DFT results

Ni$_{3}$P$_{4}$RuY$_{2}$ [P$\bar{4}$m2]; r2SCAN; energy of formation -1.04 eV/atom
K2LiCrSe4 [Fddd]; r²SCAN+rVV10; field gradient Vzz (Se) -9.16 ×10²¹ V/m²; field gradient's asymmetry (Se) 0.83